{"compound": "zinc-blende SiGe", "space_group": "F-43m", "system": "C on Si's site next to P on Ge's site, an ordered alloy", "method": "HSE06", "remark": "C_Si–P_Ge(-1) can rearrange into a lower defect", "net spin moment (charge -1) [μB]": 0}
{"compound": "monoclinic BaMg3TiN4", "space_group": "Cm", "system": "Ti vacancy (V_Ti)", "method": "HSE06", "transition level above valence band (+2/+1) [eV]": 1.39, "transition level below conduction band (+2/+1) [eV]": 1.94, "transition level above valence band (+1/0) [eV]": 1.54, "transition level below conduction band (+1/0) [eV]": 1.79, "transition level above valence band (0/-2) [eV]": 1.62, "transition level below conduction band (0/-2) [eV]": 1.71}
{"compound": "Mg2Cd2TeSe3", "space_group": "C2", "system": "Ho on Cd's site", "method": "r2SCAN+rVV10 with HSE06 band edges", "remark": "4f levels left out", "transition level above valence band (+1/0) [eV]": 2.35, "transition level below conduction band (+1/0) [eV]": 0.04}
{"compound": "orthorhombic Mg2VN3", "space_group": "Cmc21", "system": "vanadium vacancy (Vac_V), at the chemical potential limit most favorable to the defect", "method": "r2SCAN with HSE06 band edges", "remark": "further charges may be stable", "formation energy with Fermi level at valence band top (charge -3) [eV]": 14.82, "formation energy with Fermi level at valence band top (charge -4) [eV]": 18.03, "formation energy with Fermi level at valence band top (charge -5) [eV]": 21.71}
{"compound": "triclinic CaZnFe(AsO4)2(O2)", "space_group": "P-1", "system": "(0 0 1)-oriented surface, terminated by a half-occupied layer of CaO2 over As", "method": "r2SCAN+U", "surface energy [J/m2]": 0.6}
{"compound": "monoclinic LiPrO2", "space_group": "P21/c", "system": "O vacancy (V_O), 4e site (0.07, 0.63, 0.8)", "method": "r2SCAN with HSE06 band edges", "remark": "4f levels left out", "transition level above valence band (+2/+1) [eV]": 2.84, "transition level below conduction band (+2/+1) [eV]": 2.12, "transition level above valence band (+1/0) [eV]": 3.81, "transition level below conduction band (+1/0) [eV]": 1.15, "transition level above valence band (0/-1) [eV]": 4.61, "transition level below conduction band (0/-1) [eV]": 0.34}
{"compound": "orthorhombic Ba2BiInSe5", "space_group": "Cmc21", "system": "In vacancy (V_In), at the chemical potential limit most favorable to the defect", "method": "r2SCAN+rVV10 with HSE06 band edges", "remark": "further charges may be stable", "formation energy with Fermi level at valence band top (charge +3) [eV]": 0.20, "formation energy with Fermi level at valence band top (charge +2) [eV]": 0.49, "formation energy with Fermi level at valence band top (charge +1) [eV]": 0.65, "formation energy with Fermi level at valence band top (charge 0) [eV]": 2.02, "formation energy with Fermi level at valence band top (charge -1) [eV]": 2.14, "formation energy with Fermi level at valence band top (charge -2) [eV]": 3.39}
{"compound": "monoclinic C12H10MgO5S", "space_group": "C2/c", "system": "(0 1 0)-oriented surface, terminated by S over 2 O, from the bulk band edges", "method": "HSE06", "electron affinity [eV]": 2.0}
{"compound": "wurtzite zinc selenide", "space_group": "P63mc", "system": "Cu incorporated on the Zn sublattice (Cu_Zn)", "method": "r2SCAN with HSE06 band edges", "remark": "further charges may be stable", "emission width at 300 K (electron capture at charge 0) [eV]": 0.24}
{"compound": "monoclinic Y2O2(O2)", "space_group": "C2/m", "system": "Cl incorporated on the O sublattice (Cl_O), 4i, frac. coords. 0.41 0 0.56, atomic μ fixed by the host's decomposition phases", "method": "r2SCAN with HSE06 band edges", "formation energy with Fermi level in mid gap [eV]": 3.41}
{"compound": "HfTiSe4", "space_group": "C2/m", "method": "HSE06", "computed layer band gap [eV]": 0.60}
{"compound": "scheelite zirconium germanate", "system": "(1 1 0)-oriented surface, terminated by O over O and ZrGe, from the bulk band edges", "method": "HSE06", "ionization energy [eV]": 8.6}
{"compound": "monoclinic gallium oxide", "system": "Al–Ca complex (Al_Ga–Ca_Ga)", "method": "PBE0", "transition level above valence band (+1/0) [eV]": 0.86, "transition level above valence band (0/-1) [eV]": 1.20}
{"compound": "corundum (alumina)", "system": "F–Ga complex (F_O–Ga_Al)", "method": "HSE06", "net spin moment (charge +1) [μB]": 0, "net spin moment (charge -1) [μB]": 0}
{"compound": "triclinic RbZn2(HPO4)(PO4)", "space_group": "P-1", "system": "(0 1 0)-oriented surface, terminated by H over ZnO2", "method": "r2SCAN", "filled surface states above valence top [eV]": 0.19, "tensile surface stress averaged over directions [N/m]": 0.2}
{"compound": "BaSi2O2N2", "space_group": "Pbcn", "system": "K on Ba's site", "method": "r2SCAN with HSE06 band edges", "remark": "further charges may be stable", "emission width at 300 K (electron capture at charge 0) [eV]": 0.71}
{"compound": "orthorhombic barium germanate", "system": "(0 0 1)-oriented surface, terminated by O over Ba, from the bulk band edges", "method": "HSE06", "ionization energy [eV]": 6.6}
{"compound": "pseudocubic Si3P4", "space_group": "P-43m", "system": "(100) surface, ending in 2 P over 2 Si, from the bulk band edges", "method": "HSE06", "ionization energy [eV]": 6.0}
{"compound": "tetragonal ZnBeSe2", "space_group": "I-42d", "system": "Se-on-Zn antisite defect (Se_Zn)", "method": "HSE06", "transition level above valence band (+2/+1) [eV]": 0.16, "transition level below conduction band (+2/+1) [eV]": 3.45, "transition level above valence band (+1/0) [eV]": 0.69, "transition level below conduction band (+1/0) [eV]": 2.92, "transition level above valence band (0/-1) [eV]": 2.10, "transition level below conduction band (0/-1) [eV]": 1.51}
{"compound": "monoclinic silver orthovanadate", "space_group": "C2/c", "system": "(1 1 -1)-oriented surface, terminated by a half-occupied layer of Ag over O, from the bulk band edges", "method": "r2SCAN", "electron affinity [eV]": 4.5}
{"compound": "hcp titanium", "system": "dilute Ag impurity", "method": "r2SCAN", "remark": "it replaces Ti", "heat of solution from its element [eV]": 0.34, "heat of solution at saturation [eV]": 0.47, "change of volume [Å³ per solute atom]": -0.8, "strongest binding with a neighbouring vacancy [eV]": 0.33}
{"compound": "rhombohedral KPrS2", "space_group": "R-3m", "system": "(0001)-oriented surface, terminated by a half-occupied layer of K over S", "method": "r2SCAN+rVV10", "tensile surface stress averaged over directions [N/m]": -0.3}
{"compound": "In4Te3Se", "space_group": "P2/c", "system": "(010) surface, ending in In2TeSe over In2Te2", "method": "r2SCAN+rVV10", "surface energy [J/m2]": 0.5}
{"compound": "elpasolite Cs2NaScF6", "space_group": "Fm-3m", "system": "F vacancy", "method": "r2SCAN with HSE06 band edges", "transition level above valence band (+1/0) [eV]": 6.81, "transition level below conduction band (+1/0) [eV]": 2.63, "transition level above valence band (0/-1) [eV]": 8.74, "transition level below conduction band (0/-1) [eV]": 0.70}